Computed values

monoclinic Sr₂ZnWO₆ by r²SCAN → calculated energy gap 3.45 eV
MoIn15Al16Sb32 [P-42m] by HSE → calculated energy gap 0.62 eV
YMnWO6 [Pna21] by HSE → calculated energy gap 2.45 eV
orthorhombic Mn₅Sc₂O₈ [Cmmm] by HSE → calculated energy gap 3.79 eV
tetragonal BeCO₃ [P4₁22] by HSE → calculated energy gap 8.10 eV
orthorhombic LiPt [Cmcm] by r²SCAN → calculated energy gap 0.00 eV
Na2GeO3 [C2/m] by HSE → calculated energy gap 5.07 eV
rhombohedral YInNHS₂ [R-3m] by HSEsol → calculated energy gap 3.09 eV